Crystal & Symmetry & System & Functional & Result \\
\hline
pilsenite (Bi$_4$Te$_3$) & - & (10-11) slab, outermost layer Te, subsurface Bi & r²SCAN+rVV10 & direction-averaged surface stress (tensile positive) 0.6 N/m \\
Zn2TeSe & Cm & Se vacancy, site 2a at 0.93 0 0.29 & HSE06 & (2+/0) charge transition level above the VBM 0.94 eV; (2+/0) charge transition level below the CBM 1.16 eV; (0/2-) charge transition level above the VBM 1.65 eV; (0/2-) charge transition level below the CBM 0.45 eV \\